Simulation summary

Crystal & Symmetry & System & Functional & Remark & Result \\
\hline
sapphire (aluminum(III) oxide) & - & La_Al-C_Al associate, charge -2, spin 1/2, about C1 symmetry, nucleus: O with 1 C at 1.41 Å, 2 Al at 1.87 to 1.91 Å and 1 La at 2.19 Å, 1.41 Å from the atom with the most spin & DFT-HSE06 & - & net p-electron spin within the atom's projector augmented-wave sphere 0.028 electrons \\
Ge(110) surface with each topmost Ge atom bonded to one H atom & - & etch step (*Ge)(*GeH)2Ge(NH2) + H2O(g) → (*Ge)(*GeH)Ge(NH2)(OH) + *GeH2 (H2O breaking the Ge-Ge chain bond), 1.36 nm² cell & HSE06-D3(BJ)//r²SCAN+rVV10 with a ωB97M-V cluster correction & r2SCAN+rVV10 missed its lab check on barriers & reaction barrier measured from the adsorbed initial state 2.38 eV; ΔE‡ measured from the separated reactants 2.04 eV; reverse activation energy 1.11 eV \\
tungsten mononitride & Pm3̄m, #221 & Cl bound to the N vacancy, Cl next to 4 W and 8 N & PBEsol on rescaled r²SCAN geometries & not checked against measurements; the lowest interstitial has a host atom off its site, which may take a high barrier to reach; in the undisturbed crystal it would dissolve less, bind to vacancies much more strongly and perhaps move faster & interstitial Cl–vacancy binding energy without zero-point correction (positive = attractive) 3.26 eV; vacancy trap binding energy for the chlorine interstitial (attraction positive, r2SCAN ZPVE included) 3.26 eV \\
Al₂O₃-on-Al₀.₂₅Ga₀.₇₅N heterostructure with (0001) substrate orientation & - & Ga atom (bonded to 1 F at 1.83 Å and 3 N at 1.92 to 1.93 Å; bonded to the added F; 1.1 Å into the Al0.25Ga0.75N from the interface at the Ga face (0001) of Al0.25Ga0.75N) at a Ga dangling bond (backed by three N) with added F (charge 0; 0.2 Å into the Al0.25Ga0.75N from the interface at the Ga face (0001) of Al0.25Ga0.75N) in a stack & r²SCAN ΔSCF on HSE06 geometries & atoms' shifts narrowly missed their lab check; one small model of the interface; the glass has partly ordered & Ga 2p chemical shift relative to the same atom in the absence of the defect 0.68 eV \\
4H-SiC(0001), with one H on each top Si atom & - & band of the rock of CH3 bonded to N (mixed with the antisymmetric N-C stretch of CH3 bonded to N; the 2nd highest in wavenumber of 3 such; 4 modes per cell) at the reacting site after the step Si-H* + Hf(NMe2)4 → Si-Hf(NMe2)3* + HNMe2, 1.0 nm² cell & rev-vdW-DF2 & the product may have lower forms & mean harmonic wavenumber weighted by IR intensity 1109 1/cm \\
wurtzite ZnS with Cd on 33.3% of the cation sites & - & stress-free, one quasi-random Zn32Cd16S48 cell, lowest unconstrained path found for polarization reversal in 48 formula units & r²SCAN+rVV10 & - & volume per cation site at the transition state 43.25 Å³; c/a ratio in the transition-state geometry 1.636; calculated E_gap (at the transition state) 2.26 eV \\
1L GeSe (SnS-type) with a neutral 180° domain wall & - & at +2% strain along the armchair axis with the other axis held, started between two rows, two walls per 6 cells & r²SCAN+rVV10 & not checked against measurements; the wall may be at a saddle, and functionals differ widely & DW energy E_DW (negative if the striped state is preferred) 165.75 meV/Å; max. polar off-centering between DWs divided by the monodomain value 1.01 \\
reaction Rh(cyclo[CH2CHCHCHCHCH])(EtCp)* → Rh(EtCp)* + cyclo[CH2CHCHCHCHCH]* on Rh(100) & - & - & harmonic transition-state theory on optB88-vdW//rev-vdW-DF2 & the same calculation in rev-vdW-DF2 missed its lab check on barriers; an adsorbate's ring lies on the surface, and has nearly left its metal; the barrier may be far too high, as the path may not begin at the reactant's lowest pose & log₁₀ of the forward rate constant k_f (s⁻¹) at 200 °C 4.4; log₁₀ of the forward rate constant k_f (s⁻¹) at 300 °C 5.9; log₁₀ of the forward rate constant k_f (s⁻¹) at 400 °C 6.9 \\
w-aluminium nitride & - & point defect Mn_Al, charge +2, spin 1, about C3v symmetry, nucleus: Mn with 4 N at 1.80 to 1.81 Å, part of the defect and with the most spin & r²SCAN on HSE06 geometries & - & Voronoi spin population of the atom 1.952 electrons \\
As_Se defect in a free-standing 1T-HfSe₂ monolayer & - & - & r²SCAN+rVV10 & depends on the cell's size; not checked against measurements & neutral formation energy referenced to solid As and solid Se 2.38 eV \\
zinc-blende GeSi & F4̄3m, #216 & point defect Rh_Si, ordered model, neutral, 1 unpaired electron, 1e20 defects/cm³ & HSE06 (partly with r²SCAN force constants) + T-matrix and Boltzmann transport & the same calculation in r2SCAN missed its lab check; leaves out scattering by the defect's spin or reorientation; rough, as its electronic state depends on the k-points; the real, disordered material conducts heat much less well & phonon thermal conductivity at room temperature with the defect's mass mismatch but unchanged force constants 69.1 W/(m K); lattice thermal conductivity κ_L at room temperature including only the force-constant perturbation of the defect 29.9 W/(m K) \\
(101) surface of α-cristobalite SiO₂ with 4.9 Q³ silanols/nm² & - & band of the skeletal bend at Zr bonded to three N and two O (mixed with the torsion of CH3 bonded to N; skeletal bend at N bonded to two C and Zr; one mode per cell) at the reacting site after the step Hf-O-H* + Zr(NMe2)4 → Hf-O-Zr(NMe2)3* + HNMe2 (earlier: HfCl4 binds at O-H and loses Cl as HCl, then H2O replaces the grafted group's Cl with OH, releasing HCl (three times)), 1.6 nm² cell & r²SCAN+rVV10 & not checked against measurements; the product may have lower forms; less sure, as it couples to atoms that were held & IR intensity per cell from the dynamic dipole normal to the surface 0.4 km/mol \\
wurtzite gallium mononitride & P6₃mc, #186 & S_N-Ca_Ga associate, charge +1, spin 1/2, about Cs symmetry, nucleus: S with 3 Ga at 2.23 to 2.24 Å and 1 Ca at 2.53 Å, part of the defect, 3.55 Å from the atom with the most spin & PBEsol on HSE06 geometries & the isotropic part lacks core polarization & isotropic ³³S hyperfine constant -0.25 MHz; dipolar part T of the ³³S hyperfine tensor (A∥ = A_iso + 2T) 1.06 MHz \\
β-trisilicon tetranitride & P6₃/m, #176 & Ti_Si-P_Si associate, charge 0, spin 1/2, about C1 symmetry, nucleus: Si with 4 N at 1.67 to 1.76 Å, 2.95 Å from the atom with the most spin & r²SCAN on HSE06 geometries & the isotropic part lacks core polarization & isotropic ²⁹Si hyperfine parameter A_iso -23.8 MHz; ²⁹Si dipolar hyperfine coupling T (A∥ = a_iso + 2T) -0.82 MHz \\
a-InGaZnO (In:Ga:Zn = 2:1:3) & - & In atom (bonded to 6 O; 3.73 Å from the defect) at interstitial H (charge -1; as H on metal; nearest metals Zn at 1.9 Å, In at 1.9 Å, Zn at 2.1 Å, Zn at 2.2 Å and In at 3.4 Å) & LAK on r²SCAN geometries & such values missed their lab check, which had only other elements; a learned potential made the glass; usually not the lowest form at this charge; includes a lasting rearrangement of the glass & quadrupole coupling constant C_Q of ¹¹⁵In 214 MHz \\
Ni(tmeda)(C2H5)Cl adsorbed on Al-terminated NiAl(100) & - & tmeda: tetramethylethylenediamine & rev-vdW-DF2 & this method missed its lab check; a bond is so stretched that an adsorbate may be little more than its pieces; a pose with a barely broken bond is lower; some starts fell apart, so it may be short-lived & reaction energy of formation from solid nickel and the gases CH₄, NH₃, HCl and H₂ 4.65 eV \\
cubic strontium titanium trioxide & Pm3̄m, #221 & point defect Ca_Sr & r²SCAN with HSE06 band edges & - & minimum stable charge q_min 0.00 e \\
In2O3 (Ia-3) with Mn on 3.12% of the In sites (9.5×10²⁰ cm⁻³) & - & periodic array of neutral dopants, site beside 6 O, at the undoped r2SCAN lattice, site symmetry 2, no spin-orbit coupling & DFT-r2SCAN & not checked against measurements; another form is close in energy, and other methods may prefer it & calculated mean energy of the second-lowest majority-spin impurity band in the gap above the valence band edge 1.08 eV; calculated bottom of the second majority-spin impurity band from the bottom of the gap, above the valence-band edge 1.06 eV; calculated upper edge of the second-lowest majority-spin in-gap impurity band relative to the VBM 1.09 eV; filling of the second-lowest majority-spin impurity band in the gap 100 %; percentage of the second-lowest majority-spin gap impurity band residing on the Mn atom 52 %; projection of the second-lowest majority-spin in-gap impurity band onto the atoms adjacent to Mn 37 % \\
H₃O⁺-mediated Si–N hydrolysis in the SiN_x cluster model SiF₃-NHSi(OH)₃ in aqueous acid & - & 3 further explicit waters, etchant at 1 mol/L, associative path & ωB97M-V/SMD//B3LYP-D4 & this method missed its lab check; ωB97M-V's Si-N barriers are far below those from measured etch rates & ΔG‡ at 25 °C (maximum rise in G from the reactants or any prior minimum) 57.8 kJ/mol; log10 of the per-bond transition state theory rate in s⁻¹ at 25 °C in 1 M etchant 2.7; dilute-limit log k at 25 °C (k = second-order Eyring rate constant per bond in M⁻¹ s⁻¹) 2.7 \\
amorphous In-Zn oxide (In:Zn = 1:2) & - & O atom (neighbours Zn at 1.95 Å (which has 4 O), Zn at 1.96 Å (4 O), In at 2.09 Å (5 O), Zn at 2.14 Å (4 O)), defect-free, quenched sample 7, 1 eV broadening, energy scale calibrated to ZnO's measured peak & LAK with a full core hole on r²SCAN geometries & such values missed their lab check; a learned potential made the glass & X-ray absorption onset E_onset at the O K edge (0.25 Mb criterion) 531.83 eV; O K-edge XAS intensity-weighted average energy (IWAE, 528–548 eV) 538.39 eV; O K-edge XAS peak position (1st of 3 peaks) 533.9 eV; position of the 2nd of 3 oxygen K-edge absorption peaks 535.2 eV; O K-edge absorption peak energy (3rd of 3 peaks) 538.6 eV \\
gaseous LaCl2(NiPr2) & - & name: dichloro(diisopropylamido)lanthanum & ωB97X-D3(BJ) & - & Hirshfeld charge of the lanthanum atom 0.78 e; Hirshfeld charge on each Cl atom -0.37 e; Hirshfeld charge on the diisopropylamide ligand -0.04 e \\
hydroxylated (1̄11) surface of monoclinic HfO₂ with 2.3 terminal and 2.3 bridging OH groups per nm² & - & surface Hf atom (bonded to 6 O and H; 1.7 Å below the adsorbate-free surface's top heavy atom) beside intact adsorbed Hf(NEt2)4, coverage 0.57 per nm² & r²SCAN on r²SCAN+rVV10 geometries & at best metastable, as a reacted form is lower; less sure, as electrons probably drifted into a level that the hole pulls down & final-state Bader charge of Hf, including the core-hole charge 2.70 e \\
reactant complex of the gas-phase abstraction Ru(PhEt)(chd) + F → Ru(cyclo[C(CH2CH2)CHCHCHCHCH])(chd) + HF & - & doublet; PhEt: ethylbenzene, chd: 1,3-cyclohexadiene & ωB97X-D3(BJ) & - & molar entropy at 298 K and 1 bar referenced to the isolated reactants -94.0 J/(mol K); Ru–F distance for the extra bond between the two reactants 1.95 Å; Ru-F MBO (additional reactant–reactant bond) 0.59; Hirshfeld charge of the first reactant fragment 0.38 e; fragment spin population of reactant 1 0.94 \\
Si(110) surface with each topmost Si atom bonded to one H atom & - & etch step (*Si)(*SiH)2Si• + CH3F(g) → (*Si)(*SiH)2SiF + CH3(g) (the dangling bond taking F from CH3F), 1.25 nm² cell & transition-state theory on r²SCAN+rVV10 & this method missed its lab check on barriers; semilocal DFT tends to lower or remove radicals' barriers & log10 of the reaction rate per free site in s⁻¹ from the gas phase at 1 Torr and 25 °C -5.8; log10 of the reaction rate per free site in s⁻¹ from the gas phase at 1 Torr and 250 °C -1.5; log10 of the reaction rate per free site in s⁻¹ from the gas phase at 1 Torr and 600 °C 1.0; log₁₀ of the surface reaction rate constant k (s⁻¹) from the adsorbed state at 25 °C 1.1; log₁₀ of the surface reaction rate constant k (s⁻¹) from the adsorbed state at 250 °C 6.1 \\
Ir growth on Ir(211) by thermal ALD with alternating (EtCp)Ir(cod) and HCOOH pulses & - & doses: 10 Pa for 2 s then 100 Pa for 10 s, with 5 s purges, cod: 1,5-cyclooctadiene & a mean-field microkinetic model on RPBE//rev-vdW-DF2 (worse than guessing on published processes) & this model missed its lab check; every site acts as a step edge in the model; the precursor already loosens a ligand as it lands; the model has no sink for the precursor's carbon, so any that stays limits growth & T_min of the ALD window (scan range 50–400 °C) 375 °C \\
amorphous In-Ga-Zn oxide (In:Ga:Zn = 2:1:1) & - & O atom (bonded to 1 In, 1 Ga and 1 Zn; 3.76 Å from the defect) at an O vacancy (charge +2; the missing O was bonded to 2 In, 1 Ga and 1 Zn; nearest metals In at 2.1 Å, Ga at 2.4 Å, In at 2.7 Å, Zn at 2.7 Å and In at 3.5 Å) & DFT-r2SCAN & such values missed their lab check; a learned potential made the glass & C_Q(¹⁷O) 4.90 MHz; asymmetry η_Q of the quadrupole coupling tensor 0.23 \\
anatase (titanium(IV) oxide) & - & point defect Cr_Ti, charge 0, spin 1, about C2v symmetry, nucleus: O with 1 Cr at 1.77 Å and 2 Ti at 2.04 Å, 1.77 Å from the atom with the most spin & DFT-HSE06 & - & oxygen-17 hyperfine interaction tensor eigenvalue closest to zero 4.89 MHz; ¹⁷O principal hyperfine coupling constant (middle by magnitude) -6.66 MHz; largest-magnitude principal value of the ¹⁷O hyperfine tensor 21.4 MHz; core-polarisation term of the isotropic ¹⁷O HFCC -7.70 MHz \\
initially clean bixbyite Y₂O₃(111) with 6.2 O atoms per nm² each replaced by 2 Br & - & reaction O(surface) + Br2(g) → 2 Br(surface) + 1/2 O2(g), 1.94 nm² cell & rev-vdW-DF2//r²SCAN+rVV10 & not checked against measurements; a rebuilt layer, which a real surface needn't reach & mean energy of reaction for building up this coverage from zero -0.27 eV \\
a-InGaZnO (In:Ga:Zn = 5:1:6) & - & In atom (neighbours O at 1.99, 2.03, 2.07 and 2.16 Å; nearest metal Zn at 3.16 Å; 2.38 Å from the defect) at an O vacancy (charge +2; the missing O was bonded to 3 In and 1 Ga; nearest metals In at 2.4 Å, In at 2.5 Å, Ga at 2.6 Å, In at 2.8 Å and Zn at 3.4 Å) & HSE06 on r²SCAN geometries & such values missed their lab check, which had only other elements; a learned potential made the glass & quadrupole coupling constant C_Q of ¹¹⁵In 304 MHz; asymmetry η_Q of the quadrupole coupling tensor 0.88 \\
niobium disilicide & P6₂22, #180 & isolated 1.1 nm thick (0001) slab, 5 atomic layers & DFT-r2SCAN & - & relaxed d_1,2 (top layer = 1) 2.199 Å; relaxed d_2,3 (top layer = 1) 2.206 Å; relaxed d_3,4 (top layer = 1) 2.206 Å \\
indium zinc oxide (amorphous, 1 In per 3 Zn) & - & O atom (bonded to 3 In and 1 Zn; 2.88 Å from the defect) at interstitial H (charge -1; as H on metal; nearest metals Zn at 1.6 Å, In at 1.9 Å, Zn at 2.4 Å, Zn at 3.1 Å and Zn at 3.4 Å) & HSE06 on r²SCAN geometries & such values missed their lab check; a learned potential made the glass; usually not the lowest form at this charge & C_Q(¹⁷O) 2.15 MHz \\
a-InGaZnO (In:Ga:Zn = 2:3:1) & - & O atom (bonded to 3 In and 1 Zn; 3.23 Å from the defect) at an O vacancy (charge 0; the missing O was bonded to 1 In and 2 Ga; nearest metals In at 1.6 Å, Ga at 1.8 Å, Ga at 2.1 Å, In at 2.9 Å and In at 3.6 Å) & DFT-r2SCAN & such values missed their lab check; a learned potential made the glass & C_Q(¹⁷O) -1.53 MHz; asymmetry η_Q of the quadrupole coupling tensor 0.72 \\